DFT results

formula & symmetry & case & theory & remark & result \\
\hline
hexagonal rubidium hexafluorogermanate & P6$_3$mc, hexagonal & Ba-on-Rb substitution (site 1 of 2), 1 out of 8 & AM05 & - & net spin magnetization integrated over the cell 0.919 μ_B; maximum site-projected spin moment 0.369 μ_B \\
Ba2FeGe2O7 & P-421m & neutral Ba vacancy, 48-atom cell & HLE16 & - & net spin magnetization integrated over the cell 18 μ_B; maximum site-projected spin moment 3.827 μ_B \\
MgCd$_3$Te$_4$ & Pmm2, orthorhombic & Ga-on-Cd substitution (site 1 of 2), 1 out of 12 & HSE06 & doubtful & net spin magnetization integrated over the cell 1 μ_B \\
RbCuCl3 & C2/c & neutral Cl interstitial, 40-atom cell & PBEsol & doubtful & net spin magnetization integrated over the cell 6.966 μ_B \\
Al$_6$BAs$_7$ & R3m, rhombohedral & Pb-on-Al substitution (site 2 of 6), 1 out of 24 & LDA & doubtful & net spin magnetization integrated over the cell 0.000 μ_B; maximum site-projected spin moment 0.000 μ_B \\
Hg$_2$Zn$_3$Se$_5$ & Cm, monoclinic & Fe-on-Zn substitution (site 1 of 3), 1 out of 9 & optB88-vdW+U & doubtful: the moment doesn't fit the electron count, so bands are partly filled on this k-mesh & net spin magnetization integrated over the cell 4.222 μ_B; maximum site-projected spin moment 3.544 μ_B \\
Mg$_2$TiIn$_3$S$_8$ & R$\bar{3}$m, rhombohedral & neutral missing Mg atom, 28 atoms/cell & r²SCAN & - & net spin magnetization integrated over the cell 0.000 μ_B; maximum site-projected spin moment 0.000 μ_B \\
H$_6$PNO$_4$ & I$\bar{4}$2d, tetragonal & Si-on-P substitution, 1 out of 4 & PBEsol & - & net spin magnetization integrated over the cell 1 μ_B \\